Calculated properties

triclinic LaVN3 [#1] / r2SCAN meta-GGA / r2SCAN gap without the coupling: 0.88 eV
Na2TlCl3 [Pmc21] / r2SCAN meta-GGA / r2SCAN gap without the coupling: 3.64 eV
RaPb5S6 [C2/m] / r2SCAN meta-GGA / r2SCAN gap without the coupling: 1.38 eV
triclinic C12H18BBrN3P [#2] / r2SCAN meta-GGA / r2SCAN gap without the coupling: 3.56 eV
monoclinic C9H13N5O5 [#4] / r2SCAN meta-GGA / r2SCAN gap without the coupling: 2.33 eV
BePtF6 [R-3] / r2SCAN meta-GGA / r2SCAN gap without the coupling: 2.80 eV
rhombohedral Cs3(B12H12)Br [#166] / r2SCAN meta-GGA / r2SCAN gap without the coupling: 5.40 eV
C28H22N4O2 [P-1] / r2SCAN meta-GGA / r2SCAN gap without the coupling: 2.70 eV
monoclinic Sr3(BO3)2 (strontium orthoborate) [#12] / r2SCAN meta-GGA / r2SCAN gap without the coupling: 4.04 eV
Na2BiInSe4 [P2/m] / r2SCAN meta-GGA / r2SCAN gap without the coupling: 1.03 eV
monoclinic Al2SeSBr2 [#8] / r2SCAN meta-GGA / r2SCAN gap without the coupling: 3.61 eV
triclinic SrCaZr8(PO4)12 [#2] / r2SCAN meta-GGA / r2SCAN gap without the coupling: 5.09 eV